First-principles data

When the isolated neutral Os–Ir diatomic system (lowest state identified, atoms colliding head-on, vs. initial relative kinetic energy) is calculated with scalar-relativistic PBE0 (remark: not checked against measurements), the distance of closest approach (at 300 eV) is 0.999 Å, the distance of closest approach (at 1000 eV) is 0.771 Å and the distance of closest approach (at 3000 eV) is 0.585 Å.
We ran scalar-relativistic MP2 on the isolated neutral Re–Tl diatomic system (lowest state identified, atoms colliding head-on, vs. initial relative kinetic energy) (remark: not checked against measurements; lacks spin-orbit coupling, which matters here; less sure, as one determinant describes the pair poorly) and found that its distance of closest approach (at 1 eV) is 2.308 Å and its distance of closest approach (at 3 eV) is 2.120 Å.